Calculated properties

LaAl$_3$O$_6$ [C2/c, No. 15], (001) surface, 5.4 Å thin film by DFT-r2SCAN → ionization energy 5.7 eV
BeCdSe2 [I-42d], (110) surface, 6.0 Å film by HSEsol → ionization energy 6.6 eV